{"formula": "MgK2ZnH6", "sg": "Fm-3m, no. 225", "xc": "RPA@r²SCAN", "heat of formation [eV per atom]": -0.22}
{"formula": "stannite-type CuMn2InSe4", "sg": "I-42m, no. 121", "case": "(001) in-plane biaxial strain of -0.75%", "xc": "SevenNet-0 (machine-learned potential)", "remark": "without LO-TO splitting", "highest Γ-point phonon frequency [cm⁻¹]": 197}
{"formula": "AuB", "sg": "I4/mmm, no. 139", "case": "in the PtB lattice", "xc": "DFT-PBEsol", "ρ_0λ within the basal plane [10⁻¹⁶ Ω m²]": 6.790, "ρλ along the c-axis [10⁻¹⁶ Ω m²]": 17.96}
{"formula": "Hf2TiSe6", "sg": "C2/m, no. 12", "xc": "r²SCAN+D3(BJ)", "volume per atom [Å^3/atom]": 24.8}
{"formula": "Y2Zn3Al", "sg": "Cm", "xc": "DFT-r2SCAN", "lattice parameter along the a axis [Å]": 10.34, "unit cell dimension b [Å]": 4.448, "c lattice constant [Å]": 7.169, "ρ_calc [g cm⁻³]": 5.537, "average nearest-neighbour interatomic distance [Å]": 2.721, "conventional unit-cell parameter β [°]": 133.2}
{"formula": "TiSiC2", "sg": "P-4m2, no. 115", "case": "+2.4% axial strain along [100] at fixed cross-section", "xc": "DFT-HSE06", "calculated minimum direct band gap [eV]": 1.706}
{"formula": "In2Al3As4P", "sg": "R3m", "xc": "DFT-r2SCAN", "remark": "without LO-TO splitting", "highest Γ-point phonon frequency [cm⁻¹]": 395}
{"formula": "MgRuGa", "sg": "Pmmm, no. 47", "case": "(100) in-plane biaxial strain of +0.8%", "xc": "DFT-r2SCAN", "lattice parameter along the a axis [Å]": 2.930, "unit cell dimension b [Å]": 4.056, "c lattice constant [Å]": 4.599, "ρ_calc [g cm⁻³]": 5.927, "average nearest-neighbour interatomic distance [Å]": 2.577, "shortest Ru–neighbor distance in the first coordination shell [Å]": 2.502}